Simulation summary

tetragonal Cs2UO4 [#139]
functional: DFT (r2SCAN)
calculated E_g^dir: 2.08 eV

monoclinic MgNiMnF6 [#8]
functional: DFT (PBE)
calculated E_g^dir: 0.89 eV

Na3ScIr2O9 [P-3m1]
functional: DFT (r2SCAN)
calculated E_g^dir: 0.46 eV

tetragonal Ag2HgGeTe4 [#82]
functional: r2SCAN+rVV10
calculated E_g^dir: 0.10 eV

tetragonal K2GeCl6 [#87]
functional: HSEsol
calculated E_g^dir: 3.42 eV
ρ_calc: 2.62 g/cm³
decomposition energy (negative if stable): 6 meV/atom

monoclinic MgSn2F6 [#5]
functional: r2SCAN+rVV10
calculated E_g^dir: 4.12 eV

trigonal Cs3LaF6 [#163]
functional: hybrid DFT (HSE06)
calculated E_g^dir: 7.73 eV

orthorhombic Mg3SiSe4Br2 [#62]
functional: hybrid DFT (HSE06)
calculated E_g^dir: 3.76 eV

hexagonal NaLiCO3 [#174]
functional: hybrid DFT (HSE06)
calculated E_g^dir: 6.61 eV

La2SeS2 [Pnma]
functional: hybrid DFT (HSE06)
calculated E_g^dir: 1.47 eV
ρ_calc: 5.39 g/cm³
decomposition energy (negative if stable): -8 meV/atom

cubic CsSrF3 [#204]
functional: hybrid DFT (HSE06)
calculated E_g^dir: 8.45 eV

trigonal K2WO4 [#164]
functional: hybrid DFT (HSE06)
calculated E_g^dir: 6.20 eV

monoclinic Tl2GeTe3 [#14]
functional: hybrid DFT (HSE06)
calculated E_g^dir: 0.81 eV

rhombohedral NaLiLu2Te4 [#166]
functional: hybrid DFT (HSE06)
calculated E_g^dir: 2.93 eV

rhombohedral Cs2Os2O9 [#166]
functional: DFT (r2SCAN)
calculated E_g^dir: 1.83 eV

hexagonal LaSbTeO6 [#182]
functional: hybrid DFT (HSE06)
calculated E_g^dir: 3.60 eV

cubic Na3NbS4 [#215]
functional: hybrid DFT (HSE06)
calculated E_g^dir: 4.03 eV

BaMg2P2 [P-3m1]
functional: rev-vdW-DF2
calculated E_g^dir: 1.77 eV

rhombohedral NaCdF3 [#161]
functional: hybrid DFT (HSE06)
calculated E_g^dir: 5.59 eV

Rb2AgTaS4 [Fddd]
functional: HSEsol
calculated E_g^dir: 3.49 eV
calculated E_g (with SOC): 3.46 eV
ρ_calc: 4.15 g/cm³
decomposition energy (negative if stable): -7 meV/atom

rhombohedral TlLa2Cl7 [#146]
functional: hybrid DFT (HSE06)
calculated E_g^dir: 5.85 eV
ρ_calc: 3.51 g/cm³

CdP2O6 [Pbca]
functional: r2SCAN+rVV10
calculated E_g^dir: 4.84 eV

hexagonal HgF2 [#187]
functional: hybrid DFT (HSE06)
calculated E_g^dir: 1.85 eV

monoclinic SbIBr2Cl6 [#5]
functional: hybrid DFT (HSE06)
calculated E_g^dir: 2.73 eV

rhombohedral Ni2FeCr3O8 [#160]
functional: r2SCAN+U
calculated E_g^dir: 1.75 eV

tetragonal TlNbO3 [#109]
functional: hybrid DFT (HSE06)
calculated E_g^dir: 2.21 eV

monoclinic MnSn2F6 [#15]
functional: r2SCAN+U
calculated E_g^dir: 3.69 eV

orthorhombic NaHf2N3 [#36]
functional: DFT (PBE)
calculated E_g^dir: 2.97 eV

cubic BeSiF6 [#225]
functional: hybrid DFT (HSE06)
calculated E_g^dir: 10.52 eV

trigonal Nd2O2S [#164]
functional: hybrid DFT (HSE06)
remark: 4f levels left out
calculated E_g^dir: 4.48 eV

Rb3YCl6 [R-3c]
functional: hybrid DFT (HSE06)
calculated E_g^dir: 6.65 eV
ρ_calc: 2.56 g/cm³
decomposition energy (negative if stable): -22 meV/atom

CsInO2 [P4/nmm]
functional: hybrid DFT (HSE06)
calculated E_g^dir: 2.29 eV